Relaxed structures from a DFT study of these cases:
- (cyclopentadienyl)tris(dimethylamido)hafnium adsorbed on AlN(0001), with NH2 on three in four of the top Al atoms and NH3 on the rest
- the reaction N-H* + HfCp(NMe2)3 → N-Hf(C5H5)(NMe2)2* + HNMe2 (HfCp(NMe2)3 = (cyclopentadienyl)tris(dimethylamido)hafnium) on AlN(0001), with NH2 on three in four of the top Al atoms and NH3 on the rest
- the reaction N-H* + HfCp(NMe2)3 → N-Hf(NMe2)3* + CpH (HfCp(NMe2)3 = (cyclopentadienyl)tris(dimethylamido)hafnium) on AlN(0001), with NH2 on three in four of the top Al atoms and NH3 on the rest

They can include metastable forms and reference structures, such as a clean host or a free molecule. Learned potentials proposed many of the starting structures, and made any amorphous part.

A slab (Al48C11H59HfN63), relaxed in r2SCAN+rVV10 with the first 57 atoms held:
182
Lattice="10.7517 0 0 -5.3759 9.3113 0 0 0 32.5" pbc="T T F"
H 1.787 0.009 6
H -0.886 1.552 6
H 1.786 3.095 6
H 7.163 3.113 6
H 4.49 4.656 6
H 1.787 6.216 6
H 7.163 6.199 6
H -0.885 7.759 6
H 1.787 9.303 6
N 7.169 0.002 7.022
N 4.48 1.552 7.023
N 9.854 1.552 7.022
N 1.793 3.106 7.022
N 7.169 3.103 7.022
N -0.896 4.656 7.023
N 4.478 4.656 7.022
N -3.583 6.209 7.023
N 1.793 6.206 7.022
N -0.897 7.76 7.023
N 4.48 7.759 7.023
N -3.583 9.31 7.023
Al 3.621 0.063 7.587
Al 0.896 1.552 7.617
Al 6.199 1.552 7.587
Al 3.62 3.04 7.587
Al -1.755 3.167 7.587
Al 0.823 4.656 7.587
Al 6.272 4.656 7.617
Al -1.755 6.144 7.587
Al 3.62 6.271 7.587
Al 0.896 7.76 7.617
Al 6.199 7.759 7.587
Al 3.621 9.248 7.587
N 3.584 0 9.482
N 8.96 0 9.482
N 0.896 1.552 9.482
N 6.272 1.552 9.482
N -1.792 3.104 9.482
N 3.584 3.104 9.482
N 0.896 4.656 9.482
N 6.272 4.656 9.482
N -1.792 6.208 9.482
N 3.584 6.208 9.482
N -4.48 7.759 9.482
N 0.896 7.759 9.482
Al 1.792 0 10.07
Al 7.168 0 10.07
Al -0.896 1.552 10.07
Al 4.48 1.552 10.07
Al 1.792 3.104 10.07
Al 7.168 3.104 10.07
Al -0.896 4.656 10.07
Al 4.48 4.656 10.07
Al -3.584 6.208 10.07
Al 1.792 6.208 10.07
Al -0.896 7.759 10.07
Al 4.48 7.759 10.07
N 1.791 0.007 11.945
N 7.162 6.203 11.945
N -0.889 7.757 11.946
N -0.893 1.549 11.951
N 4.481 1.554 11.958
N 1.787 3.103 11.951
N 7.169 3.108 11.952
N -0.895 4.654 11.957
N 4.483 4.652 11.951
N 1.794 6.214 11.95
N 4.478 7.759 11.958
N 1.788 9.31 11.952
Al 8.953 0.004 12.567
Al 0.895 1.554 12.581
Al 6.278 1.556 12.569
Al 3.577 3.107 12.567
Al 8.96 3.096 12.567
Al 0.903 4.663 12.564
Al 6.271 4.654 12.583
Al -1.798 6.212 12.551
Al 3.585 6.198 12.568
Al -4.474 7.762 12.552
Al 0.898 7.76 12.583
Al -1.792 9.305 12.551
N 0.902 4.677 14.447
N -1.805 6.212 14.426
N -4.47 7.767 14.427
N -1.79 9.3 14.425
N 0.896 1.553 14.459
N 6.276 1.564 14.455
N -1.783 3.095 14.452
N 3.566 3.1 14.452
N 6.27 4.655 14.463
N 3.596 6.192 14.453
N 0.898 7.76 14.462
N 3.573 9.309 14.452
Al 4.475 1.545 14.972
Al -0.899 4.665 14.966
Al 4.488 7.758 14.968
Al 1.802 0.004 15.06
Al 7.156 0.004 15.094
Al 9.859 1.538 15.09
Al 1.768 3.113 15.078
Al 7.179 3.113 15.093
Al 4.486 4.632 15.089
Al 1.808 6.225 15.089
Al 7.16 6.214 15.062
Al -0.899 7.751 15.059
N 1.87 0.105 16.92
N 7.012 0.053 16.938
N 9.895 1.384 16.937
N 4.421 1.465 16.903
N 1.573 3.166 16.917
N 7.298 3.222 16.938
N 4.537 4.444 16.932
N -0.931 4.75 16.895
N 7.057 6.235 16.927
N 1.948 6.356 16.931
N -0.847 7.642 16.917
N 4.582 7.747 16.896
H 1.002 0.551 17.219
H 5.203 0.879 17.221
H 3.515 1.027 17.174
H -1.826 4.361 17.217
H 7.082 5.265 17.242
H -0.858 5.756 17.161
H 5.419 7.191 17.167
H -0.01 8.139 17.22
H 4.688 8.716 17.219
H 4.516 2.413 17.277
H -0.149 4.197 17.259
H 3.719 7.348 17.276
H 7.168 0.919 17.434
H 9.055 1.102 17.422
H 7.954 2.638 17.433
H 1.8 4.022 17.403
H 3.684 4.188 17.41
H 2.602 5.75 17.407
H -2.888 6.656 17.376
H -1.595 8.099 17.425
H -3.501 8.529 17.408
H -0.367 2.099 17.461
H 1.871 2.382 17.479
H 6.44 3.316 17.466
H 5.052 5.094 17.512
H 1.134 6.485 17.517
H 1.986 8.582 17.477
H 6.399 7.151 19.221
H 2.329 1.349 19.27
H -1.152 6.385 19.311
H 0.111 0.366 19.396
H 0.032 8.447 19.501
H 3.497 2.611 19.675
C 2.568 2.12 20.01
H 1.77 2.882 19.976
C 6.001 7.627 20.108
C 5.527 8.957 20.201
C -1.509 6.483 20.346
H -2.478 5.988 20.42
C -0.3 8.518 20.547
N -1.594 7.876 20.737
H 5.028 0.262 20.821
H -0.801 5.932 20.985
H 0.478 8.04 21.163
N 2.726 1.543 21.326
C 5.879 7.03 21.384
C 5.111 9.179 21.538
H 6.162 6.021 21.648
Hf -3.122 8.891 21.638
H 10.081 0.791 21.928
H 4.119 2.987 21.979
C 3.16 2.537 22.282
C 5.328 7.988 22.267
H 2.437 3.364 22.371
H 3.294 2.089 23.266
H 5.12 7.837 23.315
H -0.875 7.589 23.361
N -2.615 8.731 23.603
H 1.105 0.558 24.235
C -1.496 8 24.157
C -3.444 9.286 24.651
H -1.831 7.167 24.796
H -0.866 8.65 24.784
H 2.509 0.65 25.3
H -3.874 8.505 25.298
